DFT results

Hg2Sb2HBr (R3m) by r2SCAN with spin-orbit coupling → band gap by r2SCAN with spin-orbit coupling 0.32 eV, topological band gap by r2SCAN 0.32 eV
TlAg2AlTe4 (I-4) by r2SCAN with spin-orbit coupling → band gap by r2SCAN with spin-orbit coupling 0.32 eV, topological band gap by r2SCAN 0.00 eV
SrThCu$_2$Sn$_2$ (P$\bar{3}$m1) by r2SCAN with spin-orbit coupling → band gap by r2SCAN with spin-orbit coupling 0.00 eV
LiScAu2Sb2 (P-4m2) by r2SCAN with spin-orbit coupling → band gap by r2SCAN with spin-orbit coupling 0.00 eV
GeSb$_2$Se$_4$ (R$\bar{3}$m) by r2SCAN with spin-orbit coupling → band gap by r2SCAN with spin-orbit coupling 0.29 eV
1T-TiSe2 (P-3m1) by r2SCAN with spin-orbit coupling → band gap by r2SCAN with spin-orbit coupling 0.00 eV, topological band gap by r2SCAN 0.00 eV
Na$_2$AgSb (R3m) by r2SCAN with spin-orbit coupling → band gap by r2SCAN with spin-orbit coupling 0.00 eV, topological band gap by r2SCAN 0.00 eV
defect chalcopyrite mercury indium selenide by r2SCAN with spin-orbit coupling → band gap by r2SCAN with spin-orbit coupling 0.92 eV, topological band gap by r2SCAN 0.00 eV
CaHgSn (P6$_3$mc) by r2SCAN with spin-orbit coupling → band gap by r2SCAN with spin-orbit coupling 0.00 eV, topological band gap by r2SCAN 0.00 eV
MoGeAs (C2/m) by r2SCAN with spin-orbit coupling → band gap by r2SCAN with spin-orbit coupling 0.00 eV, topological band gap by r2SCAN 0.00 eV
Sb$_2$SeI (P$\bar{3}$m1) by r2SCAN with spin-orbit coupling → band gap by r2SCAN with spin-orbit coupling 0.21 eV, topological band gap by r2SCAN 0.21 eV
Ba$_3$Mg$_4$Ge$_4$ (I4/mmm) by r2SCAN with spin-orbit coupling → band gap by r2SCAN with spin-orbit coupling 0.00 eV